Computed values

GGA-PBEsol run on KLaSn2O6 in I-42m finished: lattice constant a = 5.657 Å, lattice constant c = 8.274 Å, density = 6.413 g/cm³, mean distance to the nearest neighbour = 2.166 Å, shortest distance from K to its first shell of neighbours = 2.716 Å, longest distance from K to its first shell of neighbours = 3.504 Å
GGA-PBEsol run on Fe1 Ni1 Pd1 Pt1 in Pmmm, +1% uniaxial strain along [010] finished: density of states within about 0.2 eV of the Fermi level = 0.858 states/eV per atom, mean Fermi velocity = 3.153 10⁵ m/s, spin polarisation near the Fermi level = -53.92 %, largest spin moment on one atom = 3.097 μB, energy relative to the unstrained cell = 0.691 meV/atom, uniaxial stress, positive in tension = 1.815 GPa
GGA-PBE run on Re2 Ta1 V1 in P2/m finished: energy of formation = -0.2 eV per atom
MACE-MPA-0 (machine-learned potential) run on Hf1 Nb2 Si8 Ti1 in Amm2 finished: lowest optical phonon at the zone centre (negative if imaginary) = 104.0 cm⁻¹
GGA-PBEsol run on Ni finished: elastic Debye temperature = 512.3 K [experimental value: Debye temperature = 450 K (calorimetric, low-temperature limit)]
WC run on Cl1 K1 finished: theoretical band gap = 5.1 eV [experimental value: band gap = 8.4 eV (rocksalt)]
GGA-PBE run on Sb1 Sc1 in Fm-3m, on the lattice of ScSe finished: density of states within about 0.2 eV of the Fermi level = 0.179 states/eV per atom, mean Fermi velocity = 7.890 10⁵ m/s, shear modulus (Hill average) = 49.12 GPa, Young's modulus (Hill average) = 132.3 GPa, elastic constant C11 = 347.7 GPa, elastic constant C12 = 42.06 GPa
r2SCANh run on O6 Sc1 Y3 in R3, +1% biaxial strain in the (10-10) plane (remark: doubtful: the step to a band edge, which was taken from another method's bands, may not hold here) finished: theoretical band gap = 6.1 eV